DFT results

Task: estimate the PET-OMat-S (machine-learned potential) result for rhombohedral ordered PbS0.5Se0.5 (R-3m, No. 166).
Answer: formation energy from the elements -0.56 eV/atom

Q: What does BEEF-vdW give for In7As3Bi4 (R3m) (remark: doubtful: it includes the strain energy of another functional's geometry)?
A: The formation energy from the elements is -0.02 eV/atom.

Q: What does rMS-RPBEl give for trigonal ordered In0.5Al1.5AsBi (P3m1, No. 156)?
A: The formation energy from the elements is -0.11 eV/atom.

Q: What does HSE06 give for cubic Rb2AgYF6 (Fm-3m, No. 225)?
A: The formation energy from the elements is -3.10 eV/atom.

Task: estimate the RPA@r2SCAN result for tetragonal RbLiHgSe2 (I-4m2, No. 119) (remark: doubtful: it includes the strain energy of another functional's geometry).
Answer: formation energy from the elements -1.02 eV/atom

Q: What does RPA@r2SCAN give for orthorhombic LiGa3 (Cmmm, No. 65) (remark: doubtful: it includes the strain energy of another functional's geometry)?
A: The formation energy from the elements is -0.11 eV/atom.

Q: What does r²SCAN give for rhombohedral ordered In0.2Al0.8As0.8Sb0.2 (R3m, No. 160)?
A: The formation energy from the elements is -0.47 eV/atom.

Q: What does LDA give for tetragonal NbRu3 (I4/mmm, No. 139) (remark: doubtful: it includes the strain energy of another functional's geometry)?
A: The formation energy from the elements is -0.06 eV/atom.

Task: estimate the HSE06 result for tetragonal MgBeGe2P4 (I-4, No. 82).
Answer: formation energy from the elements -0.31 eV/atom

Q: What does MACE-MPA-0 (machine-learned potential) give for orthorhombic VTiAs2 (Pmc21, No. 26)?
A: The formation energy from the elements is -0.67 eV/atom.

Task: estimate the vdW-DF-cx result for trigonal Li3YAs2 (P-3m1, No. 164) (remark: doubtful: it includes the strain energy of another functional's geometry).
Answer: formation energy from the elements -1.02 eV/atom

Task: estimate the r²SCAN result for orthorhombic ordered SnHg3Se3Te0.5S0.5 (Imm2, No. 44).
Answer: formation energy from the elements -0.19 eV/atom